{"formula": "monoclinic Cu₂ZrTe₃", "sg": "C2/m, No. 12", "case": "under an applied pressure of 6 GPa", "xc": "r2SCAN", "volume per atom [Å³/atom]": 22.9}
{"formula": "Mg2HgZn3O6", "sg": "P3m1", "xc": "PBEsol+D3(BJ)", "volume per atom [Å³/atom]": 12.4}